Computed values

Crystal	Case	Theory	Remark	Result
clean (110) surface of tungsten	reaction LaCp3 → C15H14La* + H* (by C-H scission; LaCp3 = tris(cyclopentadienyl)lanthanum) at a full inhibitor layer of aniline (bound by aniline → C6H6N* + ½ H2; 2.7 per nm²), 1.48 nm² supercell, gas pressure 10 Pa	transition-state theory on rev-vdW-DF2//r2SCAN+rVV10	not checked against measurements; an unconfirmed saddle; assumes that the H is carried off; the inhibitors move aside, over an unknown barrier; with estimated vibrations	log10(net TOF / s⁻¹) at 150 °C, without competing reactions -4.2; log10(net TOF / s⁻¹) at 250 °C, without competing reactions -3.9; log10(net TOF / s⁻¹) at 350 °C, without competing reactions -3.7
amorphous HfO2 with 6.7 OH per nm²	inhibitor layer of (3-aminopropyl)triethoxysilane (bound by APTES + H* → SiC7H18NO2* + C2H6O), 1.19 nm² cell	r2SCAN+rVV10	this method missed its lab check on layers' densities and losses; one patch of a glass that a learned potential made	coverage-dependent reaction energy per added molecule (0 to 0.8 molecules per nm²) -1.89 eV
clean (0001) surface of ruthenium	reaction C8H17S* → C8H16 + SH* at a full inhibitor layer of 1-octanethiol (bound by OctSH → C8H17S* + ½ H2; 5.7 per nm²), 1.57 nm² surface unit cell	transition-state theory on optB88-vdW//r2SCAN+rVV10	r2SCAN+rVV10 missed its lab check on layers' densities and losses; the loss may only thin the layer; with estimated vibrations	log10(net TOF / s⁻¹) at 150 °C, without competing reactions -12.5; log10(net TOF / s⁻¹) at 250 °C, without competing reactions -6.6; log10(net TOF / s⁻¹) at 350 °C, without competing reactions -2.7; log10(net TOF / s⁻¹) at 450 °C, without competing reactions 0.2
clean (111) surface of copper	H2O adsorbed on a full inhibitor layer of 1-hexyne (bound by BuCCH → C6H9* + ½ H2; 6.1 per nm²), 1.48 nm² supercell, gas pressure 10 Pa	transition-state theory on optB88-vdW//r2SCAN+rVV10	r2SCAN+rVV10 missed its lab check on layers' densities and losses; includes a rearrangement of the surface	log₁₀ of the equilibrium fractional surface coverage of the undissociated molecule at 250 °C, reactions excluded -10.7
bare TiN(100)	reaction [C4H9S]* + Ru(cymene)(chd) → [C4H9S]Ru(cymene)* + chd (Ru(cymene)(chd) = (1,3-cyclohexadiene)(p-cymene)ruthenium) at a full inhibitor layer of butanethiol (bound by BuSH → C4H9S* + ½ H2; 5.6 per nm²), less one molecule per cell,, 1.78 nm² cell, gas at 10 Pa	transition-state theory on r2SCAN+rVV10	not checked against measurements; from a constrained structure, not a true saddle; its electronic state is in doubt; the final products' energy is unknown; the reference layer relaxed to a lower form; with estimated vibrations	log10(net TOF / s⁻¹) at 150 °C, without competing reactions -44.8; log10(net TOF / s⁻¹) at 250 °C, without competing reactions -36.7; log10(net TOF / s⁻¹) at 350 °C, without competing reactions -31.2
(101) surface of α-cristobalite SiO$_{2}$ with an areal chlorine density of 4.9 nm⁻²	reaction MoOCl4 → MoOCl4(Cl)* (in which the surface's Si-Cl bond parts, with what it took from the surface in brackets), 1.63 nm² surface unit cell	ωB97M-V//r2SCAN+rVV10	not checked against measurements	adsorbed-product state energy with respect to the isolated reactants 0.26 eV